amorphous InGaZnO4 (cooled at 3 K/ps), O atom (of those within 4 Å) whose 1s level changes most at interstitial H (charge -1); HSE06 on r2SCAN geometries (remark: such values missed their lab check; a learned potential made the glass; most sites include a lasting rearrangement of the glass; most sites probably have a lower form); size of the quadrupole coupling C_Q of ¹⁷O (mean over 28 sites): 4.02 MHz; size of the quadrupole coupling C_Q of ¹⁷O (lowest of 28 sites): 2.10 MHz; size of the quadrupole coupling C_Q of ¹⁷O (highest of 28 sites): 6.24 MHz; scatter (1σ) of the size of the quadrupole coupling C_Q of ¹⁷O (over 28 sites): 1.15 MHz; size of the quadrupole coupling C_Q of ¹⁷O (mean over the 3 sites where it's bonded to 2 Ga and 1 Zn): 4.51 MHz; size of the quadrupole coupling C_Q of ¹⁷O (mean over the 5 sites where it's bonded to 2 In, 1 Ga and 1 Zn): 3.55 MHz